r²SCAN gives Ta₄Ru (space group C2/m, no. 12) a unit cell dimension a of 7.917 Å, a b-axis lattice constant of 4.571 Å, a lattice parameter c of 5.375 Å, a ρ of 16.17 g/cm³, a nearest-neighbor distance averaged over all atoms of 2.762 Å and an average distance from Ta to its 8 nearest neighbors of 2.809 Å.